First-principles data

Compound, System, Theory, Remark, Bader charge on Zn in the ground state [e], Bader charge of Zn with the core hole (hole charge included) [e], Change in adsorbate Bader electron population from the ground state to the core-hole state (overestimates electron transfer)
"hydroxylated wurtzite ZnO(0001), with 5.6 bridging OH per nm²", "Zn atom (in C2H5OZn; bonded to O, and to 2 O of the surface) of the adsorbed product of the step O-ZnEt* + H2O2 → O-Zn(OEt)* + H2O (earlier: ZnEt2 binds at O-H and loses Et as C2H6), coverage 0.92 per nm²", r2SCAN on r2SCAN+rVV10 geometries, the slab has an unscreened polarization field; the product may have lower forms, 1.21, 1.79, 0.34